We ran r2SCAN+rVV10 on a slab model of the monoclinic Hf0.5Zr0.5O2 (010) surface (P21/c, free-standing, 6 cation layers) (Hf and Zr ordered on alternate planes, bare slab biaxially strained by +3%) (remark: not checked against measurements) and found that its mean cation Bader charge in cation layer 1 (counted from the surface, mean of both faces) is 2.63 e, its mean cation Bader charge in cation layer 2 (counted from the surface, mean of both faces) is 2.65 e and its mean cation Bader charge in cation layer 3 (counted from the surface, mean of both faces) is 2.67 e.
We ran r2SCAN+rVV10 on the 4-cation-layer rutile (P42/mnm) GeO2(110) slab in vacuum (1 added O per 36 Å² on each face, bound as peroxide, 2×1 supercell) (remark: not checked against measurements) and found that its mean cation Bader charge in cation layer 1 (counted from the surface, mean of both faces) is 2.50 e and its mean cation Bader charge in cation layer 2 (counted from the surface, mean of both faces) is 2.58 e.